## Σ3 (111) symmetric tilt grain boundary about the [1-10] axis in CsCl-type NiAl, with Ni substituting for Al, number of solute atoms per unit GB area = 1.76 nm⁻²
RPBE results
remark: not checked against measurements
most-stable-site segregation energy, bulk NiAl same-site reference, negative when bound: -0.04 eV